Simulation summary

c-BN, carbon-carbon pair (C<sub>B</sub>–C<sub>B</sub>), charge +1, spin 1/2, about Cs symmetry, nucleus: B with 4 N at 1.55 to 1.57 Å, 2.34 Å from the atom with the most spin | PBEsol on HSE06 geometries | ¹¹B isotropic HFCC: 20.4 MHz | axial part b of the boron-11 hyperfine tensor (where A∥ = a + 2b): 1.56 MHz | C<sub>Q</sub>(¹¹B): 0.36 MHz | spin-up minus spin-down electron count in the atom's Voronoi cell: 0.023 electrons
subsurface B_i beneath Si/Ti-terminated Ti<sub>5</sub>Si<sub>3</sub>(0001), areal boron concentration 2.1 nm⁻², lowest-energy configuration with the atom 2.15–4.3 Å below the surface | rev-vdW-DF2 | max. host atom displacement: 0.07 angstrom | host strain energy E<sub>strain</sub>: 0.06 eV
amorphous InZnO_x (In/Zn = 2/1), O atom (bonded to 1 In and 3 Zn; 3.95 Å from the defect) at interstitial H (charge +1; as a hydroxyl; nearest metals Zn at 2.4 Å, In at 2.8 Å, In at 2.8 Å, In at 2.9 Å and In at 3.2 Å) | HSE06 on r2SCAN geometries (remark: such values missed their lab check; a learned potential made the glass) | nuclear quadrupole coupling constant C_Q of ¹⁷O: -1.61 MHz
ligand redistribution SnCl<sub>4</sub>(g) + BBr<sub>3</sub>(g) → SnBrCl<sub>3</sub>(g) + BBr<sub>2</sub>Cl(g) | CCSD(T)//ωB97X-D3(BJ) (remark: not checked against measurements; part of the path wasn't followed, so the barrier may be higher; its basis overbinds saddles with such heavy atoms, so the barrier is probably too low) | ΔH‡ (298 K, singlet, vs. separated reactants): 45.7 kJ mol⁻¹